DFT results

Formula & Symmetry & Theory & Remark & Maximum zone-center phonon frequency (no LO-TO splitting) [cm^-1] \\
\hline
orthorhombic ordered InP0.25As0.75 & Cmmm & SevenNet-l3i5 (machine-learned potential) & without LO-TO splitting & 158 \\
monoclinic RhCoNi2 & C2/m & SevenNet-l3i5 (machine-learned potential) & without LO-TO splitting & 328 \\